SrCa2Nb3O9 [P-3m1, trigonal] by MACE-MPA-0 (machine-learned potential) -> ΔHf -2.85 eV per atom
BaAl2Se2Te2 [Cccm] by r2SCAN+D3(BJ) (remark: doubtful: it includes the strain energy of another functional's geometry) -> ΔHf -1.26 eV per atom
Cu2TeCl6 [R-3, rhombohedral] by rev-vdW-DF2 -> ΔHf -0.65 eV per atom
InGaSTe [R3m, rhombohedral] by rVV10 -> ΔHf -0.46 eV per atom
Re2SSe2Te [P-1, triclinic], 2D sheet, 1-layer-thick film by rVV10 -> ΔHf -0.23 eV per atom
Au3Ag2In4 [P3m1] by WC (remark: doubtful: it includes the strain energy of another functional's geometry) -> ΔHf -0.07 eV per atom
BiSb3SeTe5 [Cm, monoclinic], 2D sheet, 1-layer-thick film by rev-vdW-DF2 -> ΔHf -0.10 eV per atom
Ag3Cu [R-3m] by vdW-DF-cx (remark: doubtful: it includes the strain energy of another functional's geometry) -> ΔHf 0.07 eV per atom